DFT-r2SCAN run on Mo4S4SeTe3 [Cm, monoclinic], Nb at the Mo position (next to 4 S and 2 Se), 1 in 8 (remark: doubtful: it includes the strain energy of another functional's geometry) finished: ΔE_sub = -1.19 eV
MACE-MPA-0+D3(BJ) (machine-learned potential) run on Ga4TeSe3 [P3m1, trigonal], Br at the Te position, 1 in 4 finished: ΔE_sub = -0.77 eV
DFT-PBEsol run on Ti8C5 [R-3m, rhombohedral], N at the C position (site 2 of 3), 1 in 10 finished: ΔE_sub = -2.31 eV
DFT-r2SCAN run on MnP-type platinum monosilicide, Pd at the Pt position, 1 in 16 finished: ΔE_sub = 0.27 eV
DFT-PBEsol run on titanium diantimonide (TiSb2) [I4/mcm, tetragonal], Ga at the Sb position, 1 in 16 finished: ΔE_sub = 0.52 eV
PET-OMat-S (machine-learned potential) run on SrZn2P2 [P-3m1], Si substituting for P, 1 in 12 finished: ΔE_sub = 1.84 eV
DFT-PBE run on CoCuInSb [Pmn21], Hg substituting for In, 1 in 8 finished: ΔE_sub = 0.63 eV
PET-OMat-S (machine-learned potential) run on Pb3Mg3S5Se [P3m1, trigonal], In at the Pb position (site 3 of 3), 1 in 12 finished: ΔE_sub = 0.37 eV
DFT-PBEsol run on SnNaSb [P63mc, hexagonal], Te at the Sb position, 1 in 8 (remark: doubtful) finished: ΔE_sub = -0.22 eV
MACE-MPA-0 (machine-learned potential) run on Al2PAs [R3m, rhombohedral], Mg at the Al position (next to 1 As and 3 P), 1 in 14 finished: ΔE_sub = 0.47 eV
PET-OMat-S (machine-learned potential) run on MnPd2 [Pnma], Ti substituting for Mn, 1 in 8 finished: ΔE_sub = -1.38 eV
DFT-r2SCAN run on RbAu4In2 [I4/mcm], Sr substituting for Rb, 1 in 4 finished: ΔE_sub = -1.19 eV